| Compound | Space group | Functional | Remark | Energy difference ΔE with respect to the Fddd phase [meV atom⁻¹] |
|---|---|---|---|---|
| TiGe₂ (titanium germanide) | Immm, #71 | PW91 | doubtful: it includes the strain energy of another functional's geometry | 151.1 |